orthorhombic YbRuIn2 (Cmcm) / DFT (LDA) (remark: doubtful: it includes the strain energy of another functional's geometry) / enthalpy of formation -0.31 eV/atom
trigonal InAl5P2As4 (P3m1) / MS1 / enthalpy of formation -0.58 eV/atom
trigonal TiSnZrS6 (P-31c) / DFT (LDA) (remark: doubtful: it includes the strain energy of another functional's geometry) / enthalpy of formation -1.24 eV/atom
Li8Ga (I4/mmm) / DFT (PBEsol) / enthalpy of formation -0.09 eV/atom
WMo2S2Se4 (Cm) / r2SCAN+D3(BJ) / enthalpy of formation -0.81 eV/atom
cubic SrBaHfVO6 (F-43m) / DFT (PBEsol) / enthalpy of formation -3.15 eV/atom
orthorhombic La4GeP2Se (Imma) / DFT (PBEsol) / enthalpy of formation -1.52 eV/atom
trigonal InGa5AsBi5 (P3m1) / hybrid DFT (HSE06) (remark: doubtful: it includes the strain energy of another functional's geometry) / enthalpy of formation -0.09 eV/atom
trigonal ZrSn2S6 (P-31c) / rev-vdW-DF2 / enthalpy of formation -0.83 eV/atom
Sc4SeTe2 (R-3m) / mBEEF (remark: doubtful: it includes the strain energy of another functional's geometry) / enthalpy of formation -1.10 eV/atom
rhombohedral MnB2SiO6 (R-3) / RPA@r2SCAN / enthalpy of formation -2.63 eV/atom
Mg3ZnO4 (Cmmm) / DFT (PBEsol) / enthalpy of formation -2.42 eV/atom